{"formula": "4-atom In cluster on the bare MgO(100) surface", "case": "most stable isomer not lying flat on the surface", "xc": "r2SCAN+rVV10", "shortest intracluster In–In distance [Å]": 2.70, "closest contact with a surface O atom [Å]": 2.31, "sum of the Bader charges of the cluster atoms [e]": -0.16, "net spin magnetisation of the cluster by Hirshfeld partitioning [μB]": 0.0, "cluster–support adhesion energy, E_adh (gas-phase cluster fixed in the adsorbed geometry as reference, positive for binding) [eV]": 2.13}
{"formula": "adsorbed In cluster of size n = 5 on an isolated MoS2 monolayer with a 1/16 fraction of S vacancies in its top S plane", "case": "most stable isomer not lying flat on the surface", "xc": "r2SCAN+rVV10", "shortest intracluster In–In distance [Å]": 3.02, "closest contact with a surface S atom [Å]": 2.79, "sum of the Bader charges of the cluster atoms [e]": 1.48, "net spin magnetisation of the cluster by Hirshfeld partitioning [μB]": 0.5, "cluster–support adhesion energy, E_adh (gas-phase cluster fixed in the adsorbed geometry as reference, positive for binding) [eV]": 4.87}
{"formula": "3-atom In cluster on the bare ZrN(100) surface", "case": "most stable isomer lying flat on the surface", "xc": "r2SCAN+rVV10", "shortest intracluster In–In distance [Å]": 3.19, "closest contact with a surface N atom [Å]": 2.38, "sum of the Bader charges of the cluster atoms [e]": -0.79, "net spin magnetisation of the cluster by Hirshfeld partitioning [μB]": 0.0, "cluster–support adhesion energy, E_adh (gas-phase cluster fixed in the adsorbed geometry as reference, positive for binding) [eV]": 5.71}
{"formula": "a 3-atom In cluster on TiN(111), with a full layer of O in the places of the next N", "case": "lowest heaped or upright form", "xc": "r2SCAN+rVV10", "remark": "an idealized termination", "shortest intracluster In–In distance [Å]": 3.10, "closest contact with a surface O atom [Å]": 2.19, "sum of the Bader charges of the cluster atoms [e]": 2.14, "net spin magnetisation of the cluster by Hirshfeld partitioning [μB]": 0.0, "cluster–support adhesion energy, E_adh (gas-phase cluster fixed in the adsorbed geometry as reference, positive for binding) [eV]": 3.47}
{"formula": "W(110)-supported In4 cluster", "case": "most stable isomer lying flat on the surface", "xc": "r2SCAN+rVV10", "shortest intracluster In–In distance [Å]": 3.03, "closest contact with a surface W atom [Å]": 2.79, "sum of the Bader charges of the cluster atoms [e]": 0.12, "net spin magnetisation of the cluster by Hirshfeld partitioning [μB]": 0.0, "cluster–support adhesion energy, E_adh (gas-phase cluster fixed in the adsorbed geometry as reference, positive for binding) [eV]": 9.30}